Calculated properties

With RPBE, we obtain for GaTa2C MAX phase (No. 194) (remark: −0.99 eV on another face) a RPBE adsorption energy of N of -2.39 eV.
Calculations on Fe2Pt (I41/amd) with r2SCAN meta-GGA yield a mass per unit volume of 12.69 g/cm3, an energy relative to competing phases of 34 meV/atom, an atomization energy per atom of 5.22 eV per atom and a total density of states (TDOS) at EF of 0.64 per eV per atom.
With r2SCAN meta-GGA, we obtain for clinopyroxene MnSrGe2O6 a spin-spiral energy gain over the lowest collinear state of 0.0 meV per magnetic atom, a twist rate of the spin spiral of 0 ° per nm, a departure from collinearity between the closest mutually rotated neighbouring moments in the spiral of 0.00 degrees and a share of the cost of twisting the spins removed by exchange frustration of 10 %.
With r2SCAN meta-GGA, we obtain for TcMo2Se3 (No. 11) a net spin moment of 0.0 μB per atom.
Calculations on Co2LaGe2 (No. 139) with r2SCAN meta-GGA yield a mass per unit volume of 7.70 g/cm3, an energy relative to competing phases of -12 meV/atom, an atomization energy per atom of 4.77 eV per atom and a total density of states (TDOS) at EF of 0.64 per eV per atom.
With r2SCAN meta-GGA, we obtain for a (0001) slab of gurimite (V2Ba3O8) a semilocal EA of 0.57 eV and a depth of the valence band maximum below the vacuum level in semilocal DFT of 4.76 eV.
With r2SCAN+rVV10, we obtain for a (01-15) slab of YCa3Te4 (No. 166) a surface formation energy of 0.7 J m-2.
With r2SCAN+rVV10, we obtain for Ba3Y2O6 (I4/mmm) a ΔHf of -3.3 eV per atom.